{"compound": "a-Al0.51Hf0.49O1.184N0.374", "method": "r²SCAN+rVV10", "remark": "a learned potential made the glass", "material density [g cm⁻³]": 6.892, "tensile modulus [GPa]": 161.062, "average cation CN": 5.260, "average distance between bonded atoms [Å]": 2.000, "per-atom formation energy [eV atom⁻¹]": -2.954}
{"compound": "amorphous 27.9Ta2O5·27.1Al2O3·45HfO2", "method": "r²SCAN+rVV10", "remark": "a learned potential made the glass", "material density [g cm⁻³]": 6.97}
{"compound": "amorphous Ge25Ga13Se62", "method": "r²SCAN+rVV10", "remark": "a learned potential made the glass", "material density [g cm⁻³]": 4.48}
{"compound": "amorphous 51.5Al2O3·48.5SiO2", "method": "r²SCAN+rVV10", "remark": "a learned potential made the glass", "material density [g cm⁻³]": 2.846, "tensile modulus [GPa]": 117.810, "average cation CN": 4.345, "average distance between bonded atoms [Å]": 1.754, "per-atom formation energy [eV atom⁻¹]": -3.091}